Simulation summary

formula & symmetry & case & method & mean outward relaxation of the nearest neighbours around the defect [Å] & largest atomic shift in the host crystal [Å] \\
\hline
Cd2SSe & P3m1 & neutral Cd vacancy (site 2 of 6), 36-atom cell & DFT (PBEsol) & -0.101 & 0.334 \\
B2 Fe1 Ni1 & C2/m, #12 & neutral iron on the nickel site (Fe_Ni), supercell of 24 atoms & DFT (PBEsol) & -0.025 & 0.059 \\